Calculated properties

With r2SCAN, averaged at 300 K, over all directions, we obtain for CdGeO3 ilmenite in R-3 an avg. mh* of 3.17 m0. With DFT-r2SCAN, we obtain for Sc2Pt3Si5 in Cmc2_1 a mass per unit volume of 8.59 g/cm3, a decomposition energy (negative if stable) of 46 meV per atom, a cohesive energy per atom of 5.71 eV atom⁻¹ and a N(EF) of 0.16 per eV per atom. With DFT-r2SCAN, we obtain for the Zn8In8SbP7S8 (100) surface in P1 a γ_surf of 0.61 J m⁻². With r2SCAN+rVV10, we obtain for HfZn2Sn in P4/mmm a mass per unit volume of 10.12 g/cm3, a decomposition energy (negative if stable) of 9 meV per atom, a cohesive energy per atom of 3.63 eV atom⁻¹ and a N(EF) of 0.30 per eV per atom. Calculations on the neutral v_Ag defect in Ag2HgGeTeS3 in P1 with r2SCAN+rVV10 yield a vacancy-induced Δμ_tot of 0.00 μ_B. Calculations on the MgSnP2 (211) surface in I-42d with DFT-r2SCAN yield a γ_surf of 0.88 J m⁻². Calculations on olivine-type MgAl2S4 with r2SCAN+rVV10 yield a crystal elongation from the Wulff construction of 1.13, a flatness of the Wulff polyhedron of 1.12, a Wulff area fraction of the main facet family of 27 %, an area-weighted mean surface energy from the Wulff construction of 0.76 J m⁻², a formation energy E_f of 5 nm NPs of -1.306 eV atom⁻¹ and an equilibrium crystal shape (ECS) sphericity Ψ of 0.94. With DFT-r2SCAN, we obtain for the LiMgAg3 (20-1) surface in P2_1/m a γ_surf of 0.86 J m⁻².